Relaxed structures from a DFT study of a free-standing (100) film of 6 cation layers cut from body-centred tetragonal (P42/mnm) GaN; indexed on a 5.5 × 5.5 × 3.2 Å cell, 2×1 cell, with 4 H2O taken up on each face per 35 Å² cell

They can include metastable forms, forms that only their symmetry keeps from distorting, and reference structures, such as a clean host or a free molecule. Many lattices were held, and may come from another functional. Learned potentials proposed many of the starting structures, and made any amorphous part.

A film (24 Ga, 16 H, 24 N and 8 O atoms), relaxed in r2SCAN+rVV10:
72
Lattice="6.3752 0 0 0 5.4695 0 0 0 32.9" pbc="T T F"
H 2.312 1.043 7.008
H 5.5 1.043 7.009
H 2.402 3.726 7.159
H 5.59 3.725 7.159
O 1.436 1.087 7.415
O 4.624 1.087 7.415
H 0.617 2.914 7.371
H 3.804 2.914 7.371
H 0.582 4.598 7.39
H 3.77 4.598 7.39
N 0.092 3.744 7.663
N 3.279 3.744 7.663
Ga 1.596 1.068 9.285
Ga 4.783 1.069 9.285
O 1.602 4.724 9.763
O 4.79 4.724 9.763
N 0.001 1.81 9.999
N 3.189 1.81 9.999
Ga 0.005 3.761 9.996
Ga 3.193 3.761 9.996
Ga 0.001 1.781 12.01
Ga 3.189 1.781 12.01
N 0.005 3.728 12.013
N 3.193 3.727 12.013
N 1.595 1 12.721
N 4.783 1 12.721
Ga 1.599 4.492 12.74
Ga 4.786 4.492 12.74
Ga 1.595 0.982 14.705
Ga 4.783 0.982 14.705
N 1.596 4.478 14.728
N 4.784 4.478 14.728
N 0.001 1.742 15.447
N 3.189 1.742 15.447
Ga 0.002 3.72 15.472
Ga 3.19 3.72 15.472
Ga 3.186 1.753 17.428
Ga 6.374 1.753 17.428
N -0.001 3.731 17.453
N 3.187 3.732 17.453
N 1.592 0.996 18.173
N 4.78 0.996 18.173
Ga 1.593 4.492 18.195
Ga 4.781 4.492 18.195
Ga 1.59 0.981 20.16
Ga 4.777 0.981 20.16
N 1.593 4.474 20.179
N 4.78 4.474 20.179
N 3.183 1.746 20.887
N 6.371 1.746 20.887
Ga 3.187 3.693 20.89
Ga 6.374 3.693 20.89
Ga 3.183 1.712 22.904
Ga 6.37 1.712 22.904
N -0.001 3.663 22.902
N 3.187 3.663 22.902
O 1.586 0.749 23.136
O 4.773 0.749 23.136
Ga 1.592 4.405 23.615
Ga 4.78 4.405 23.615
N 3.095 1.727 25.237
N 6.283 1.727 25.236
H 2.604 0.873 25.509
H 5.791 0.873 25.509
H 2.57 2.557 25.529
H 5.758 2.557 25.529
O 1.751 4.385 25.485
O 4.939 4.385 25.485
H 0.784 1.745 25.741
H 3.972 1.745 25.741
H 0.876 4.428 25.892
H 4.063 4.429 25.892

A film (24 Ga, 16 H, 24 N and 8 O atoms), relaxed in r2SCAN+rVV10:
72
Lattice="6.3752 0 0 0 5.4695 0 0 0 34.5" pbc="T T F"
H 0.884 1.031 6.98
H 4.071 1.031 6.98
H 0.791 3.716 7.125
H 3.978 3.714 7.12
H 2.578 2.901 7.339
H 5.766 2.902 7.341
O 1.76 1.074 7.385
O 4.947 1.074 7.385
H 2.612 4.585 7.361
H 5.798 4.586 7.362
N 3.104 3.731 7.629
N 6.291 3.732 7.632
Ga 1.602 1.052 9.256
Ga 4.789 1.053 9.256
O 1.596 4.708 9.731
O 4.782 4.708 9.732
N 0.009 1.795 9.968
N 3.196 1.795 9.97
Ga 0.004 3.745 9.963
Ga 3.192 3.745 9.967
Ga 0.008 1.767 11.98
Ga 3.195 1.767 11.984
N 0.004 3.714 11.981
N 3.192 3.714 11.985
N 1.6 0.987 12.693
N 4.79 0.987 12.692
Ga 1.597 4.479 12.712
Ga 4.787 4.479 12.711
Ga 1.597 0.971 14.679
Ga 4.791 0.971 14.677
N 1.596 4.467 14.701
N 4.79 4.467 14.7
N 0.006 1.731 15.432
N 3.195 1.735 15.41
Ga 3.193 3.715 15.442
Ga 0.005 3.71 15.456
Ga 0.007 1.745 17.418
Ga 3.197 1.745 17.385
N 0.006 3.724 17.441
N 3.195 3.722 17.423
N 1.614 0.987 18.143
N 4.779 0.988 18.151
Ga 1.607 4.481 18.177
Ga 4.781 4.482 18.182
Ga 1.645 0.985 20.124
Ga 4.755 0.984 20.136
N 1.618 4.478 20.162
N 4.77 4.476 20.169
N 0.017 1.76 20.763
Ga 0.009 3.728 20.857
Ga 3.189 3.693 20.943
N 3.197 1.737 20.964
Ga 0.028 1.708 22.686
N 0.011 3.641 22.865
N 3.181 3.723 22.934
Ga 3.21 1.753 23.067
O 4.874 0.806 23.212
O 1.547 0.819 23.282
Ga 4.814 4.42 23.647
Ga 1.565 4.424 23.685
N 3.315 1.758 25.218
H 3.807 0.917 25.531
O 1.327 4.286 25.511
O 4.815 4.378 25.488
H 3.82 2.588 25.554
H 2.394 1.749 25.661
H 5.756 4.309 25.733
H 1.357 5.167 25.922
H 6.015 1.2 26.075
H 0.594 2.522 26.304
N 0.493 1.527 26.52
H 0.334 1.46 27.52

A film (24 Ga, 16 H, 24 N and 8 O atoms), relaxed in r2SCAN+rVV10:
72
Lattice="6.3752 0 0 0 5.4695 0 0 0 34.6" pbc="T T F"
H 3.127 4.433 7.02
N 3.072 4.552 8.025
H 3.86 5.144 8.31
H 3.187 3.626 8.43
H 1.928 0.461 8.62
H 5.756 1.156 8.801
O 4.815 1.207 9.049
H 0.728 3.008 9.017
H 5.527 3.431 8.983
H 0.322 4.613 9.019
O 1.33 1.1 9.072
N 0.054 3.694 9.37
Ga 1.59 1.045 10.897
Ga 4.765 1.063 10.883
O 1.66 4.665 11.338
O 4.713 4.662 11.288
Ga 6.374 3.722 11.523
N 3.178 1.826 11.647
N 6.368 1.759 11.671
Ga 3.192 3.764 11.855
Ga 6.369 1.781 13.636
N 6.37 3.74 13.614
Ga 3.183 1.739 13.681
N 3.188 3.704 13.779
N 1.579 0.995 14.393
N 4.787 0.994 14.394
Ga 1.559 4.487 14.425
Ga 4.812 4.487 14.432
Ga 1.588 0.989 16.378
Ga 4.781 0.99 16.379
N 1.584 4.483 16.409
N 4.788 4.484 16.413
N 3.184 1.746 17.123
N 6.373 1.748 17.13
Ga 3.185 3.725 17.146
Ga 6.374 3.725 17.168
Ga 3.186 1.759 19.107
Ga 6.374 1.755 19.113
N 0 3.734 19.145
N 3.187 3.738 19.13
N 1.594 1.001 19.857
N 4.778 1.001 19.857
Ga 1.595 4.497 19.88
Ga 4.779 4.497 19.879
Ga 1.593 0.989 21.846
Ga 4.78 0.989 21.845
N 1.596 4.482 21.865
N 4.782 4.482 21.865
N 3.186 1.755 22.575
N 6.374 1.755 22.573
Ga 0.002 3.702 22.576
Ga 3.189 3.702 22.579
Ga -0.001 1.721 24.59
Ga 3.187 1.721 24.592
N 0.002 3.671 24.589
N 3.19 3.671 24.591
O 1.59 0.758 24.826
O 4.778 0.758 24.826
Ga 1.595 4.413 25.305
Ga 4.783 4.413 25.305
N 3.096 1.734 26.93
N 6.284 1.735 26.93
H 2.601 0.88 27.198
H 5.79 0.881 27.198
H 2.569 2.564 27.218
H 5.755 2.564 27.218
O 1.751 4.391 27.175
O 4.94 4.392 27.175
H 0.78 1.752 27.443
H 3.968 1.75 27.442
H 0.874 4.434 27.58
H 4.063 4.434 27.58
